Computed values

BaNiO3 (space group P6_3mc), Zn substituting for Ni (Zn_Ni), site fraction 1/6 by DFT-r2SCAN => net magnetic moment of the simulation cell (spin only) 1.999 μB, largest single-site spin moment (m_max) 0.237 μB
Rb2CuCl2Br2 (space group P2_1/c), Ga substituting for Cu (Ga_Cu), site fraction 1/4 by DFT-HSE06 (remark: doubtful) => net magnetic moment of the simulation cell (spin only) 2 μB, largest single-site spin moment (m_max) 0.441 μB
Y6ScGaN8 (space group R-3m), neutral vacant Y site (Va_Y) (site 3 of 3), 48-atom cell, chemical potentials of the pure elements by MACE-MPA-0 (machine-learned potential) => E_f 6.73 eV
Ca5As4P4 (space group C2/m), (010) surface, 6.0 Å film by DFT-HSE06 => CBM depth below vacuum 1.94 eV
BaPd2P4 (space group I4/mmm) by r²SCAN+rVV10 => near-Fermi-level density of states (DOS, window half-width ≈ 0.2 eV) 0.271 states/eV per atom
TiSiC2 (space group P3m1), Al substituting for Si, 1 in 9 by DFT (LDA) (remark: doubtful: it includes the strain energy of another functional's geometry) => ΔE_sub 1.09 eV
Sn2Ge4SeTe5 (space group P1), neutral vacant Te site (Va_Te) (site 3 of 5), 24-atom cell, chemical potentials of the pure elements by PET-MAD-S 1.6 (machine-learned potential) => E_f 1.80 eV
Rh4NiSi2 (space group R-3m), As substituting for Si (As_Si), site fraction 1/8 by DFT-r2SCAN => near-Fermi-level density of states (DOS, window half-width ≈ 0.4 eV) 0.707 states/eV per atom
Zr2MoGe2 (space group P4/mbm), (100) surface, 13.6 Å film by HISS+SOC (remark: doubtful: it includes the strain energy of another functional's geometry) => E_surf 2.65 J/m²
RhPt2Zn (space group I4/mmm) by optPBE-vdW => near-Fermi-level density of states (DOS, window half-width ≈ 0.2 eV) 1.214 states/eV per atom, avg. Fermi velocity vF 2.280 10⁵ m/s, spin polarisation near the Fermi level 4.10 %, largest single-site spin moment (m_max) 0.257 μB
Y3Sc2GaN6 (space group Cm), neutral Sc-on-Y antisite defect (Sc_Y) (site 2 of 3), 36-atom cell, chemical potentials of the pure elements by DFT-PBEsol => E_f -0.26 eV
WTaAs3 (space group C2/m), (100) surface plane, d_slab = 11.0 Å by r²SCAN+SOC => near-Fermi-level density of states (DOS, window half-width ≈ 0.2 eV) 0.524 states/eV per atom
Np2Rh2In (space group P4/mbm), (100) surface plane, d_slab = 11.2 Å by DFT-PBEsol => magnetic moment 1.40 μ_B/atom
Fe3Co2Pd (space group P4/mmm) by DFT-HSE06 (remark: doubtful: it includes the strain energy of another functional's geometry) => ΔHf -0.36 eV/atom
Ca2Zn4AlGe3 (space group P-4m2), Ag substituting for Zn (Ag_Zn) (site 3 of 3), site fraction 1/16 by DFT-HSE06 => near-Fermi-level density of states (DOS, window half-width ≈ 0.4 eV) 0.159 states/eV per atom
SnSb11 (space group P3m1), neutral interstitial Sb (Sb_i), in the antimony-rich limit, using a cell of 48 atoms by DFT-PBEsol => E_f 2.21 eV
In3Ga2Te3Se2 (space group I4/mmm), (100) surface plane, d_slab = 8.3 Å by optPBE-vdW (remark: doubtful) => vacuum work function 4.85 eV
Au5InSn6 (space group P-3m1), Sb substituting for Sn (Sb_Sn) (site 3 of 3), site fraction 1/18 by PET-OMat-S (machine-learned potential) => ΔE_sub 0.24 eV
HfNb11Mn8Ru4 (space group I4/mmm) by DFT (LDA) => near-Fermi-level density of states (DOS, window half-width ≈ 0.4 eV) 0.876 states/eV per atom
NaLi3Mn2Br4Cl4 (space group Pm) by DFT-HSE06 => polycrystalline shear wave velocity 1.927 km/s, Debye temperature from elastic wave velocities 223.4 K
TiCo2Al, (100) thin film, ~9 Å thick, indexed on the ordered crystal's axes, outermost Al replaced by Ga by DFT-PBEsol => theoretical bandgap energy 0.00 eV
Hf3NbCN2 (space group Imm2), (010) surface, 11.3 Å film by DFT-r2SCAN => mean nearest-neighbour distance 2.192 Å, slab thickness between the outermost nuclei 9.382 Å, shortest interatomic distance 2.132 Å
IrPtGe4 (space group I4_1/amd) by r²SCAN-L (remark: doubtful: it includes the strain energy of another functional's geometry) => ΔHf -0.21 eV/atom
SnSO5 (space group C2/c) by r²SCAN0 => theoretical bandgap energy 6.10 eV
CaMg3Nb2N6 (space group P1) by DFT-PBEsol => B0 143 GPa
KNaCdSnS4 (space group I-4), Au substituting for Cd (Au_Cd), site fraction 1/4 by DFT-r2SCAN => net magnetic moment of the simulation cell (spin only) 1 μB, largest single-site spin moment (m_max) 0.315 μB
Ga3BN2P2 (space group P3m1), (11-20) surface plane, d_slab = 5.0 Å by WC (remark: doubtful: it includes the strain energy of another functional's geometry) => E_surf 0.87 J/m²
RhAl2 (space group P-62m), (10-10) surface plane, d_slab = 6.1 Å by PET-OMat-S (machine-learned potential) => E_surf 1.53 J/m²
YInGaN3, (100) film, about 11 Å thick (on the ordered crystal's own axes), with Sb for the outermost N by HISS => theoretical minimum direct energy gap 1.421 eV
Hf2TiGeO8 (space group P2/m), neutral vacant O site (Va_O) (next to 2 Ge and 1 Hf), 24-atom cell, chemical potentials of the pure elements by DFT-r2SCAN => E_f 5.30 eV
Co4ZnGa3 (space group R-3m) by DFT-PBEsol => unit-cell parameter a 4.008 Å, lattice parameter c 19.64 Å, crystal density 9.304 g/cm³, mean nearest-neighbour distance 2.437 Å, shortest interatomic distance 2.426 Å
BaGdO3 (space group R-3c), (10-10) surface plane, d_slab = 3.6 Å by DFT-r2SCAN (remark: doubtful: the cells may differ in a second way, such as a distortion that only some of them made, so their differences needn't come from the stated change) => E_surf 0.76 J/m²